Computed values

According to HSE06 hybrid DFT, Ba2TiPbO6 in P4/mmm, tetragonal has a calculated band gap of 2.0 eV.

At the rev-vdW-DF2 level, SbBN2 in P-3m1, trigonal (+4.5% uniaxial strain along [0001]) shows a lattice parameter along the a axis of 2.860 angstrom, a unit-cell edge length c of 16.56 angstrom, a density ρ of 4.546 g/cm³, a mean distance to the closest neighbouring atom of 1.843 angstrom, a distance from boron to the closest atom in its first coordination shell of 1.651 angstrom and a longest B–neighbour distance in the first coordination sphere of 1.651 angstrom.

According to DFT-LDA, FeCo2Ni in P4/mmm, tetragonal (+2% uniaxial strain along [100], other dimensions held) has a total magnetic moment per atom of 1.5 μB/atom.

According to MACE-MPA-0 (machine-learned potential), Ga5AlP6 in P3m1, trigonal (-1% uniaxial strain along [1-100]) has a V/N of 21 A^3/atom.

At the rSCAN level, antifluorite Li2Te (+2.25% uniaxial strain along [001], other dimensions held) (remark: without LO-TO splitting) shows an ω_max(Γ) of 295 1/cm.

According to PET-OMat-S (machine-learned potential), Cr3Fe3Sn2 in P-6m2 has an arithmetic mean of the Voigt and Reuss shear moduli of 59.15 GPa, a Young's modulus E in the Hill approximation of 152.3 GPa, a second-order elastic constant C11 of 183.4 GPa, a second-order elastic constant C12 of 94.45 GPa, a second-order elastic constant C13 of 66.90 GPa and a second-order elastic constant C33 of 254.4 GPa.

According to PBE+D3(BJ), Ca2CdSnCl8 in P4mm, tetragonal has a CBM effective mass of 0.45 m₀.

According to DFT (PBE), Zn3Sb2 in P42/nmc, tetragonal has a calculated band gap of 0.0 eV.

According to DFT (PBEsol), InAlO3 in R32, rhombohedral has a calculated band gap of 2.3 eV.

According to HSE06 hybrid DFT, a two-dimensional crystal of MoS2 has a calculated band gap of 2.1 eV.

At the SevenNet-0 (machine-learned potential) level, ZrTi2SnO8 in Imm2 shows a V/N of 12 A^3/atom.

At the DFT (PBEsol) level, YSc2In3N6 in P3m1, trigonal shows a formation enthalpy of -0.9 eV per atom.

At the SevenNet-l3i5 (machine-learned potential) level, ScInSi2O7 in C2, monoclinic (-2% biaxial strain in the (010) plane) shows a strain energy per atom of 7.233 meV/atom and a ⟨σ∥⟩ (tension positive) of -4.787 GPa.

At the SevenNet-0 (machine-learned potential) level, Ag2VNbO6 in Fm-3m, cubic (remark: without LO-TO splitting) shows an ω_max(Γ) of 797 1/cm.

According to PBE+U, Eu12Pd6Ge in Im-3, cubic has a V/N of 32 A^3/atom.

According to HSE06@PBE, BiInO3 in R-3, rhombohedral has a calculated band gap of 2.7 eV.